Zr2CSb [#166]
functional: LAK
density of electronic states g(E) within roughly 0.2 eV on either side of the Fermi level: 0.513 states/eV per atom
⟨vF⟩: 5.326 10⁵ m/s